Calculated properties

According to rev-vdW-DF2, the reaction BHN(C(CH3)(NCH3))(CH3)* → Me-amd* + BH* on Ru(0001) (Me-amd: N,N'-dimethylacetamidinate) (remark: this method missed its lab check) has an activation energy from the adsorbed reactant of 1.11 eV.

At the rev-vdW-DF2 level, BH<sub>2</sub>F* → BHF* + H* on Rh(211) (remark: this method missed its lab check; further bonds break past the saddle; the top lies below the separated reactants or products) shows an activation energy from the adsorbed reactant of 0.03 eV and a transition-state energy relative to the gas-phase reactant of -2.05 eV.

At the RPBE//rev-vdW-DF2 level, the reaction Mo(CH2CHCH2)Cp(CO)2* → Mo(CH2CHCH)Cp(CO)2* + H* on Mo(110) precovered with 11.4 H per nm² (surface cell area 1.75 nm²) (remark: an adsorbed state may be short-lived) shows an activation energy from the adsorbed reactant of 0.33 eV.

At the r²SCAN+rVV10//rev-vdW-DF2 level, the elementary step HCl_ad → Cl_ad + H_ad on the Ir(111) surface in the presence of 5.8 coadsorbed CO per nm² (surface cell area 1.03 nm²) (remark: the same calculation in rev-vdW-DF2 missed its lab check on clean surfaces' barriers) shows an activation energy from the adsorbed reactant of 0.03 eV and a reverse barrier referenced to the products adsorbed separately of 1.15 eV.